Simulation summary

DFT (r2SCAN) run on Ti3Ta4Nb4 in C2/m, #12 finished: imaginary dielectric function ε2 (interband only) at 3 eV = 17, imaginary dielectric function ε2 (interband only) at 5 eV = 16
DFT (r2SCAN) run on La4NS3 in I4/mmm, #139 finished: imaginary dielectric function ε2 (interband only) at 0.5 eV = 14, imaginary dielectric function ε2 (interband only) at 0.75 eV = 3.5, imaginary dielectric function ε2 (interband only) at 1 eV = 1.8, imaginary dielectric function ε2 (interband only) at 1.25 eV = 1.4, imaginary dielectric function ε2 (interband only) at 1.5 eV = 0.88, imaginary dielectric function ε2 (interband only) at 2 eV = 1.1
DFT (r2SCAN) run on Y8GaAs3Se4 in R-3m, #166 finished: imaginary dielectric function ε2 (interband only) at 3 eV = 7.7, imaginary dielectric function ε2 (interband only) at 5 eV = 7.6
DFT (r2SCAN) run on Ti3C2 MXene in P63/mmc finished: imaginary dielectric function ε2 (interband only) at 0.5 eV = 48, imaginary dielectric function ε2 (interband only) at 0.75 eV = 38, imaginary dielectric function ε2 (interband only) at 1 eV = 24, imaginary dielectric function ε2 (interband only) at 1.25 eV = 23, imaginary dielectric function ε2 (interband only) at 1.5 eV = 21, imaginary dielectric function ε2 (interband only) at 2 eV = 18
DFT (r2SCAN) run on Sr2Pt4Zn3Ga in P-4m2, #115 finished: imaginary dielectric function ε2 (interband only) at 3 eV = 9.0, imaginary dielectric function ε2 (interband only) at 5 eV = 4.7
DFT (r2SCAN) run on Sc10Ge3As3 in P-62m finished: imaginary dielectric function ε2 (interband only) at 3 eV = 12, imaginary dielectric function ε2 (interband only) at 5 eV = 10
DFT (r2SCAN) run on CaRhGe in P2_1/c, #14 finished: imaginary dielectric function ε2 (interband only) at 0.5 eV = 45, imaginary dielectric function ε2 (interband only) at 0.75 eV = 38, imaginary dielectric function ε2 (interband only) at 1 eV = 35, imaginary dielectric function ε2 (interband only) at 1.25 eV = 24, imaginary dielectric function ε2 (interband only) at 1.5 eV = 19, imaginary dielectric function ε2 (interband only) at 2 eV = 14
DFT (r2SCAN) run on ordered Sr0.5Ca0.5Ga2 in Immm, #71 finished: imaginary dielectric function ε2 (interband only) at 3 eV = 14, imaginary dielectric function ε2 (interband only) at 5 eV = 6.9